Simulation summary

HSE06 ΔSCF on r²SCAN+rVV10 geometries run on α-cristobalite SiO2(101) with 4.9 single silanols per nm², Br atom (in Br2H2HfN; bonded to Hf; one of 2 alike) of the adsorbed product of the step O-HfBr3* + NH3 → O-HfBr2(NH2)* + HBr (earlier: HfBr4 binds at O-H and loses Br as HBr), coverage 0.61 per nm² (remark: its lab check passed, but had no case like this; the product may have lower forms) finished: BE(Br 3d5/2) relative to E_vac of the surface prior to adsorption (single-line experimental calibration) = 75.01 eV
r²SCAN ΔSCF on r²SCAN+rVV10 geometries run on clean Ru(0001), Br atom (bonded to 3 Ru of the surface) of adsorbed atomic Br, 0.99 nm⁻² coverage finished: Br 3d5/2 binding energy (referenced to the Fermi level, calibrated to one measured line) = 69.30 eV
r²SCAN ΔSCF on r²SCAN+rVV10 geometries run on hydroxylated monoclinic HfO2(-111), with 2.3 terminal OH and 2.3 bridging OH per nm², Br atom (in Br3Hf; bonded to Hf) of the adsorbed product of the step O-H* + HfBr4 → O-HfBr3* + HBr, coverage 0.76 per nm² (remark: its lab check passed, but had no case like this; the product may have lower forms) finished: BE(Br 3d5/2) relative to E_vac of the surface prior to adsorption (single-line experimental calibration) = 73.98 eV
PBEsol ΔSCF on r²SCAN+rVV10 geometries run on clean (10-10)-oriented AlN surface, Br atom (bonded to H, and to Al of the surface) of intact adsorbed HBr, 1.08 nm⁻² coverage (remark: its lab check passed, but had no case like this; at best metastable, as a reacted form is lower) finished: BE(Br 3d5/2) relative to E_vac of the surface prior to adsorption (single-line experimental calibration) = 76.69 eV
RPBE ΔSCF on r²SCAN+rVV10 geometries run on clean W(110), Br atom (bonded to 3 W of the surface) of reacted HBr (split into Br (on W) and H (on W)), 0.88 nm⁻² coverage (remark: its lab check passed, but had no case like this; other products may be lower) finished: Br 3d5/2 binding energy (referenced to the Fermi level, calibrated to one measured line) = 69.94 eV
RPBE ΔSCF on r²SCAN+rVV10 geometries run on bare Ir(111), Br atom (bonded to H, and to Ir of the surface) of intact adsorbed HBr, coverage 0.98 per nm² (remark: at best metastable, as a reacted form is lower) finished: Br 3d5/2 binding energy (referenced to the Fermi level, calibrated to one measured line) = 70.46 eV
r²SCAN ΔSCF on r²SCAN+rVV10 geometries run on amorphous Si3N4 with 4.3 NH2 and 4.3 NH per nm², Br atom (bonded to Si of the surface; accepting an H bond from N) of reacted HfBr4 (split into Br3Hf (on N) and Br (on Si)), coverage 0.86 per nm² (remark: its lab check passed, but had no case like this; one small patch, and a learned potential made the glass; the surface is metastable, as it has a lower form; other products may be lower) finished: BE(Br 3d5/2) relative to E_vac of the surface prior to adsorption (single-line experimental calibration) = 73.39 eV
RPBE ΔSCF on r²SCAN+rVV10 geometries run on clean Cu(111), Br atom (in BBr2; bonded to B, and to Cu of the surface) of reacted BBr3 (split into BBr2 (on Cu) and Br (on Cu)), 1.14 nm⁻² coverage (remark: its lab check passed, but had no case like this; other products may be lower) finished: Br 3d5/2 binding energy (referenced to the Fermi level, calibrated to one measured line) = 69.32 eV
PBEsol ΔSCF on r²SCAN+rVV10 geometries run on gaseous boron tribromide (BBr3), Br atom (bonded to B; one of 3 alike), one molecule in free space finished: Br 3d5/2 binding energy (referenced to the vacuum level, calibrated to one measured line) = 76.70 eV, Br 3d5/2 core-level shift with respect to H-bound Br in gaseous HBr = -0.66 eV
RPBE ΔSCF on r²SCAN+rVV10 geometries run on clean (110)-oriented NiAl surface, Br atom (bonded to Ti, and to Al of the surface; one of 4 alike) of intact adsorbed TiBr4, 1.08 nm⁻² coverage (remark: its lab check passed, but had no case like this) finished: Br 3d5/2 binding energy (referenced to the Fermi level, calibrated to one measured line) = 69.03 eV
PBEsol ΔSCF on r²SCAN+rVV10 geometries run on amorphous Al2O3 with 7.2 OH per nm², Br atom (bonded to Al of the surface) of reacted SiBr4 (split into Br3HOSi (with OH from the slab, with no bond to the surface) and Br (on Al)), coverage 0.90 per nm² (remark: its lab check passed, but had no case like this; one small patch, and a learned potential made the glass; the surface is metastable, as it has a lower form; other products may be lower) finished: BE(Br 3d5/2) relative to E_vac of the surface prior to adsorption (single-line experimental calibration) = 73.88 eV
r²SCAN ΔSCF on r²SCAN+rVV10 geometries run on gaseous tantalum pentabromide (TaBr5), Br atom (bonded to Ta; Br-Ta 2.42 Å; one of 3 alike), one molecule in free space (remark: its lab check passed, but lacked some of these elements) finished: Br 3d5/2 binding energy (referenced to the vacuum level, calibrated to one measured line) = 76.17 eV, Br 3d5/2 core-level shift with respect to H-bound Br in gaseous HBr = -1.19 eV, Br 3d5/2 BE shift, initial-state part (reference: Br bonded to H in gas-phase HBr) = 0.41 eV, final-state term of ΔBE(Br 3d5/2) vs. gas-phase HBr (reference Br bonded to H) = -1.60 eV
r²SCAN ΔSCF on r²SCAN+rVV10 geometries run on bare cubic TaN(100), distorted, Br atom (bonded to Ta of the surface) of reacted HBr (split into Br (on Ta) and H (on Ta)), coverage 0.65 per nm² (remark: its lab check passed, but had no case like this; the thin slab distorts; the surface is metastable, as it has a lower form; the slab is probably too thin, so it may be 0.4 eV off; other products may be lower) finished: Br 3d5/2 binding energy (referenced to the Fermi level, calibrated to one measured line) = 68.81 eV
RPBE ΔSCF on r²SCAN+rVV10 geometries run on clean Mo(110), Br atom (bonded to H, and to 2 Mo of the surface) of intact adsorbed HBr, 0.89 nm⁻² coverage (remark: at best metastable, as a reacted form is lower) finished: Br 3d5/2 binding energy (referenced to the Fermi level, calibrated to one measured line) = 70.97 eV
RPBE ΔSCF on r²SCAN+rVV10 geometries run on clean Rh(111), Br atom (bonded to 3 Rh of the surface; one of 2 alike) of reacted Br2 (split into 2 × Br (on Rh)), 1.01 nm⁻² coverage (remark: other products may be lower) finished: Br 3d5/2 binding energy (referenced to the Fermi level, calibrated to one measured line) = 69.15 eV
PBEsol ΔSCF on r²SCAN+rVV10 geometries run on clean NiSi(010) surface (indexed in Pnma with b as the shortest axis), Br atom (bonded to Si of the surface) of adsorbed atomic Br, 0.89 nm⁻² coverage (remark: its lab check passed, but had no case like this; the thin slab distorts; the surface is metastable, as it has a lower form) finished: Br 3d5/2 binding energy (referenced to the Fermi level, calibrated to one measured line) = 68.87 eV
PBEsol ΔSCF on r²SCAN+rVV10 geometries run on bare Si(100) slab with p(2×2) dimer buckling, Br atom (in Br3Ti; bonded to Ti, and to Si of the surface; one of 2 alike) of reacted TiBr4 (split into Br3Ti (on Si) and Br (on Si)), 0.85 nm⁻² coverage (remark: its lab check passed, but had no case like this; other products may be lower) finished: BE(Br 3d5/2) relative to E_vac of the surface prior to adsorption (single-line experimental calibration) = 74.81 eV
r²SCAN ΔSCF on r²SCAN+rVV10 geometries run on bare RuAl(110), Br atom (bonded to 2 Ru of the surface; one of 2 alike) of reacted Br2 (split into 2 × Br (on Ru)), coverage 1.00 per nm² (remark: its lab check passed, but had no case like this; other products may be lower) finished: Br 3d5/2 binding energy (referenced to the Fermi level, calibrated to one measured line) = 69.00 eV
HSE06 ΔSCF on r²SCAN+rVV10 geometries run on 4H-SiC(0001) with each outermost Si capped by one OH, Br atom (bonded to Hf; accepting an H bond from O; one of 4 alike) of intact adsorbed HfBr4, 1.02 nm⁻² coverage (remark: its lab check passed, but had no case like this; an idealized termination) finished: BE(Br 3d5/2) relative to E_vac of the surface prior to adsorption (single-line experimental calibration) = 72.73 eV